Calculated properties

## Nb3AlC (Cmcm)
DFT (r2SCAN) results
heat of formation: -0.5 eV per atom

## orthorhombic Bi₂SnTe₄ (Cmcm)
r2SCAN+rVV10 results
avg. Bader vol. (Bi): 26.5 Å3
avg. Bader vol. (Sn): 28.2 Å3
avg. Bader vol. (Te): 40.2 Å3

## hexagonal HfTiSnC (P6₃mc)
DFT (r2SCAN) results
real part of the dielectric function at 633 nm: 5.4
absorptive part ε2 of the complex permittivity for 633 nm light: 18

## tetragonal WRh₂Zn (P4/mmm)
DFT (r2SCAN) results
avg. Bader vol. (W): 13.5 Å3
avg. Bader vol. (Rh): 15.7 Å3
avg. Bader vol. (Zn): 11.0 Å3

## monoclinic Ba₃Th₂ZrAs₆ (C2/m)
r2SCAN+rVV10 results
density-of-states mass of conduction electrons: 0.62 m_e
conduction band effective density of states Nc at 300 K: 1.2e+19 cm^-3
gap to the next-higher conduction band: 0.62 eV
mh*: 0.42 m_e
mh* (DOS): 0.69 m_e
effective DOS Nv (T = 300 K): 1.4e+19 cm^-3

## ScNi4Al3 (R-3m)
DFT (r2SCAN) results
density of states at the Fermi energy: 0.43 per eV per atom

## monoclinic TiV₅ (C2/m)
DFT (r2SCAN) results
Ti 3d partial density of states at the Fermi level per eV per Ti atom: 0.69
V 3d partial density of states at the Fermi level per eV per V atom: 0.74

## cubic TaCoRuZn (F4̄3m)
DFT (r2SCAN) results
abs(m_spin) on Co (SOC): 0.59 μ_B

## tetragonal CaSnGeCl₆ (P4₂nm)
r2SCAN+rVV10 results
volume: 28 Å³ per atom

## Mg6Pt2Ag (P-3m1)
DFT (r2SCAN) results
perceptual lightness L*: 84
a* value: -1
CIELAB b* (+ yellow, − blue): 1
chroma C*: 1

## triclinic Ti₄TaNb₂ (P1̄)
DFT (r2SCAN) results
real part of the dielectric function at 633 nm: -4.3
absorptive part ε2 of the complex permittivity for 633 nm light: 18

## monoclinic V₃SBr₆Cl (Cm)
hybrid DFT (HSE06) results
computed energy gap: 2.1 eV